Compound  System  Method  Remark  Length of the hop over the barrier [Å]  Largest net move of an atom of the glass in the hop over the barrier [Å]  Barrier of that single hop from its shallower side (at coarser settings) [eV]  Barrier of that single hop from its deeper side (at coarser settings) [eV]
GeSe₂ (amorphous)  one HF molecule, at one cell's bottleneck, in a ring of 10 Ge and 10 Se atoms, centred 2.55 Å from the nearest atom of the undisturbed glass, closest contact H to Se 2.11 Å  r2SCAN+rVV10  a learned potential made the glass  4.2  0.6  0.15  0.31